| Compound | Symmetry | System | Method | Remark | Result |
|---|---|---|---|---|---|
| germanium tetrafluoride (GeF4) | No. 217 | under 2 GPa | vdW-DF-cx | - | wavenumber of the lowest-lying optical phonon at the Brillouin zone centre (negative if imaginary) 150.9 cm^-1 |
| spinel Sc2MgSe4 | Fd-3m | - | DFT (PBEsol) | - | wavenumber of the lowest-lying optical phonon at the Brillouin zone centre (negative if imaginary) 60.78 cm^-1; average κL at 300 K 5.398 W/(m K); direction-averaged lattice contribution to the thermal conductivity at 300 K with every element isotopically pure 5.471 W/(m K) |
| NiPt7 | No. 225 | - | EAM (force field) | - | wavenumber of the lowest-lying optical phonon at the Brillouin zone centre (negative if imaginary) 68.77 cm^-1 |
| LuBaO6Br | No. 149 | under 3 GPa | r²SCAN+D3(BJ)-ATM | - | wavenumber of the lowest-lying optical phonon at the Brillouin zone centre (negative if imaginary) -46.68 cm^-1; relative permittivity εr (electronic contribution, averaged over directions) 3.617; long-wavelength refractive index n∞ averaged over polarisation directions 1.902 |
| Sn2GeSSe5 | P3m1 | - | r²SCAN+rVV10 | - | wavenumber of the lowest-lying optical phonon at the Brillouin zone centre (negative if imaginary) 18.41 cm^-1 |
| PdTa2 | No. 129 | [001]–[100] shear strain: +1.5% | DFT (PBEsol) | - | wavenumber of the lowest-lying optical phonon at the Brillouin zone centre (negative if imaginary) 82.30 cm^-1 |
| RuZr2N3 | No. 164 | - | PET-OMat-S (machine-learned potential) | - | wavenumber of the lowest-lying optical phonon at the Brillouin zone centre (negative if imaginary) 109.6 cm^-1 |
| AlVO2 | No. 166 | - | HSE06 hybrid DFT | doubtful: the cells may be in different spin or electronic states, so their differences needn't come from the stated change | wavenumber of the lowest-lying optical phonon at the Brillouin zone centre (negative if imaginary) 181.3 cm^-1 |
| TiAuAgCs2S4 | No. 21 | under 2 GPa | r2SCAN meta-GGA | - | wavenumber of the lowest-lying optical phonon at the Brillouin zone centre (negative if imaginary) 30.18 cm^-1; relative permittivity εr (electronic contribution, averaged over directions) 5.219; long-wavelength refractive index n∞ averaged over polarisation directions 2.285 |
| CuV5 | No. 65 | - | PET-OMAD-S (machine-learned potential) | - | wavenumber of the lowest-lying optical phonon at the Brillouin zone centre (negative if imaginary) 134.1 cm^-1 |
| MoSi2-type PdZr2 | No. 139 | [110]–[001] shear strain: +1.5% | r2SCAN meta-GGA | - | wavenumber of the lowest-lying optical phonon at the Brillouin zone centre (negative if imaginary) 113.7 cm^-1 |
| PdIrHfSc | No. 216 | - | DFT (PBEsol) | - | wavenumber of the lowest-lying optical phonon at the Brillouin zone centre (negative if imaginary) 92.09 cm^-1; electron-phonon coupling constant λ 0.557; electron mean free path at 300 K 4.717 nm |
| ordered Ca2Sb0.5As0.5 | No. 123 | - | DFT (PBEsol) | - | wavenumber of the lowest-lying optical phonon at the Brillouin zone centre (negative if imaginary) 96.11 cm^-1; basal-plane resistivity due to electron-phonon scattering at 300 K 21.77 μΩ-cm; phonon-induced electrical resistivity in the c direction at 300 K 21.52 μΩ-cm; electron-phonon coupling constant λ 0.162; electron mean free path at 300 K 12.30 nm |
| HgSbAs | No. 156 | - | r2SCAN meta-GGA | - | wavenumber of the lowest-lying optical phonon at the Brillouin zone centre (negative if imaginary) 47.23 cm^-1 |
| Sn2NbSr3O9 | No. 164 | same cell size and shape as Ba3NbSn2O9 | HSE06 hybrid DFT | - | wavenumber of the lowest-lying optical phonon at the Brillouin zone centre (negative if imaginary) -133.9 cm^-1 |
| chlorine azide (N3Cl) | No. 36 | - | DFT-LDA | - | wavenumber of the lowest-lying optical phonon at the Brillouin zone centre (negative if imaginary) 73.89 cm^-1 |
| PdNi5B6 | No. 8 | - | r2SCAN meta-GGA | - | wavenumber of the lowest-lying optical phonon at the Brillouin zone centre (negative if imaginary) 145.8 cm^-1 |
| Pb3SnSTeSe2 | No. 25 | under uniaxial strain of -1% in the [100] direction | DFT (PBEsol) | - | wavenumber of the lowest-lying optical phonon at the Brillouin zone centre (negative if imaginary) 26.56 cm^-1 |
| Hf2BiNaO6 | No. 146 | +3% [11-20] uniaxial strain, lateral dimensions fixed | r2SCAN meta-GGA | - | wavenumber of the lowest-lying optical phonon at the Brillouin zone centre (negative if imaginary) 81.54 cm^-1; relative permittivity εr (electronic contribution, averaged over directions) 4.554; long-wavelength refractive index n∞ averaged over polarisation directions 2.134 |
| NiPt2Fe | No. 123 | under uniaxial strain of -0.75% in the [001] direction | EAM (force field) | - | wavenumber of the lowest-lying optical phonon at the Brillouin zone centre (negative if imaginary) 101.8 cm^-1 |
| potassium hexafluoroarsenate (KAsF6) | No. 148 | - | WC | - | wavenumber of the lowest-lying optical phonon at the Brillouin zone centre (negative if imaginary) 57.52 cm^-1 |
| InB4N3As2 | No. 160 | - | DFT (PBEsol) | - | wavenumber of the lowest-lying optical phonon at the Brillouin zone centre (negative if imaginary) 62.82 cm^-1 |
| AgPt3Ca2 | No. 166 | - | PET-OMAD-S (machine-learned potential) | - | wavenumber of the lowest-lying optical phonon at the Brillouin zone centre (negative if imaginary) 51.68 cm^-1 |
| SnCu4 | No. 87 | biaxially strained by -1.6% in the (001) plane | DFT (PBEsol) | - | wavenumber of the lowest-lying optical phonon at the Brillouin zone centre (negative if imaginary) 112.8 cm^-1 |